| formula | case | functional | remark | Gibbs energy of reaction at 25 °C [kJ/mol] |
|---|---|---|---|---|
| reaction in water with H2O2 and Zr(OH)3(OHf(OH)3) as reactants and Hf(OH)3(OOH) and Zr(OH)4 as products | 1 M undissociated species in pure water, implicit solvent only | LC-ωPBE-D3(BJ)/SMD//B3LYP-D4 | checked against only a few measurements | 5.6 |